compound & space group & case & experiment & functional & result \\
\hline
ordered HfTa0.5Nb0.5C2 & P4/mmm & (110) surface plane, film 11.4 angstroms in thickness & - & DFT-LDA & work function 3.87 eV \\
MoGeSi & I4mm & Sn-for-Si substitution (Sn_Si), 1 out of 9 & - & DFT (PBEsol) & density of states within about 0.4 eV of the Fermi level 0.192 states/eV per atom \\
1T-SnSe2 & P-3m1 & sheet, 2-layer-thick film & SnSe2 (P-3m1): electron affinity 5.18 eV (n-type) & DFT-LDA & electron affinity 5.53 eV \\
VGdO4 & I41/amd & (110) surface plane, film 5.1 angstroms in thickness & - & CHGNet 0.3.0 (machine-learned potential) & surface energy 0.54 J/m2 \\
TaSiC2 & R3m & - & - & PET-OMat-S (machine-learned potential) & shear modulus (Hill average) 88.46 GPa; Young's modulus (Hill average) 230.2 GPa; elastic constant C11 353.6 GPa; elastic constant C12 111.8 GPa; elastic constant C13 101.2 GPa; elastic constant C33 400.9 GPa \\
MoW2 & Cmmm & (010) surface plane, film 9.5 angstroms in thickness & - & DFT (PBE) & density of states within about 0.2 eV of the Fermi level 1.004 states/eV per atom \\
Ta2YLaO8 & C2 & - & - & DFT (PBEsol) & density 7.754 g/cm³; mean distance to the nearest neighbour 1.978 Å; lattice constant a 7.052 Å; lattice constant b 11.13 Å; lattice constant c 5.086 Å; β of the conventional cell 129.6 ° \\
CdCl2-type CoCl2 & R-3m & sheet, 1-layer-thick film & - & HSE06 hybrid DFT & largest spin moment on one atom 2.668 μB \\
rock-salt RbBr & Fm-3m & (110) surface, 12.4 Å film & - & PBE0@PBE & electron affinity 1.12 eV \\
ordered Zr0.25Ti0.75O2 & P1 & - & - & DFT (PBE) & lattice constant b 5.669 Å; lattice constant c 7.710 Å; density 4.037 g/cm³; mean distance from Zr to its 6 nearest neighbours 2.082 Å \\
Zn6SeSTe4 & C222 & - & - & DFT (PBE) & longitudinal speed of sound in a polycrystal 3.921 km/s; transverse speed of sound in a polycrystal 2.143 km/s; elastic Debye temperature 237.8 K \\
zinc-blende GaP & F-43m & (110) surface, 9.6 Å film & surface energy 1.9 J/m² (zinc-blende, (110) face) & DFT (PBEsol) & surface energy 0.89 J/m2 \\